* GaAlSb2 (R3m, #160): r2SCAN min. optical phonon freq. at Γ (imag. as negative) 46.36 cm^-1
* rhombohedral potassium metaniobate (R3m, #160), -0.8% equibiaxial strain in (0001): LDA theoretical energy band gap 1.64 eV
* Lu2NAs (P3m1, #156): SevenNet-l3i5 (machine-learned potential) (remark: doubtful: it relaxed to a cell whose proportions differ from the given one's by over 8%; without LO-TO splitting) maximum zone-center phonon frequency (no LO-TO splitting) 476 cm^-1
* ZrTi2N3 (I4/mmm), -3% uniaxial strain along [100]: PBEsol D(E) averaged from about 0.2 eV below to about 0.2 eV above E_F 0.369 states/eV per atom, strain energy per atom 12.97 meV per atom, uniaxial stress (tension positive) -13.53 GPa